Within rVV10, an As dopant on a Se site (As_Se) (next to 3 Sb) in monoclinic Ge2Sb4Se3Te5 [Cm] (1 out of 9) is found to have a ΔE_sub of 0.57 eV.
monoclinic Sr3Ag2In9 [C2/m] was studied in optB88-vdW, where its N(E) within ~0.4 eV of EF equals 0.315 states/eV per atom.
Within r²SCAN, an Ir dopant on a Co site (Ir_Co) in cubic V6RuCo [Pm-3] (1 out of 4) is found to have a ΔE_sub of -1.69 eV.
Within rev-vdW-DF2, the (001) surface plane of monoclinic BaSiSe3 [C2/m] (10.7 Å slab) is found to have a VBM depth below vacuum of 5.17 eV.
Within GGA-PBEsol, orthorhombic CrMnSb2O8 [Cmmm] (remark: not the ground state; doubtful: the moment doesn't fit the electron count, so bands are partly filled on this k-mesh) is found to have a N(E) within ~0.4 eV of EF of 0.245 states/eV per atom, a near-EF spin polarization of 46.84 % and a maximum spin magnetic moment on a single atom of 3.113 μB.
Within r2SCAN+rVV10, the (11-20) surface plane of hexagonal Mn4AuC2As [P-6m2] (4.4 Å slab) is found to have an electron work function of 4.71 eV.
monoclinic Ta15Sc2Nb13C15 [Cm] (near configuration) was studied in GGA-PBEsol, where its N(E) within ~0.4 eV of EF equals 0.479 states/eV per atom and its pair binding energy (negative = bound) equals 0.148 eV.
tetragonal Cs2RbNbOF5 [I4mm] was studied in r²SCAN, where its E_form equals -3.02 eV atom⁻¹.